DFT results

Calculations on Ba2PbGe2O7 in P-1 with r2SCAN+rVV10 yield a volume of 17.6 Å³/atom.